First-principles data

| Compound | System | Functional | Remark | Smallest eigenvalue of the on-site force-constant matrix of Fe [eV/Å²] | on-site force constant of Fe along the intermediate principal axis [eV/Å²] | Maximum principal value of the onsite force-constant tensor Φii of the iron atom [eV/Å²] |
|---|---|---|---|---|---|---|
| monoclinic Ga₂O₃ | iron at an interstitial site (Feᵢ), defect charge +3, spin magnetic moment 5 μB | PBEsol | rough, as a distortion around the defect is nearly unstable | 14.2 | 17.7 | 23.8 |